Within DFT (r2SCAN), a Ga atom (bonded to 4 O; 2.56 Å from the defect) at interstitial H (charge +1; as a hydroxyl; nearest metals Ga at 2.3 Å, Zn at 2.4 Å, Zn at 2.5 Å, Ga at 2.6 Å and Zn at 3.2 Å) in amorphous InGaZnO4 (cooled at 3 K/ps) (remark: such values missed their lab check; a learned potential made the glass) is found to have a quadrupole coupling C_Q of ⁷¹Ga of 30.9 MHz and a field-gradient asymmetry η of 0.83.
One Ne atom in densified amorphous SiO2 was studied in rev-vdW-DF2 on r2SCAN+rVV10 geometries (remark: not checked against measurements; the glass is a bond-switching model), where its barrier to permeation (highest point of the easiest path through the glass, relative to the free gas, median over 5 cells) equals 1.04 eV and its barrier to diffusion (highest point of the easiest path through the glass, relative to the lowest site, median over 5 cells) equals 1.08 eV.
Within PBEsol on r2SCAN+rVV10 geometries, a free-standing (101) slab of polar orthorhombic (Pca21) HfO₂ with 8 cation layers (polar axis along c, 1 HF adsorbed on each surface per 36 Å² cell) (remark: not checked against measurements) is found to have an energy of the crystal that it was cut from relative to the bulk monoclinic (P21/c) phase of 60.0 meV per cation.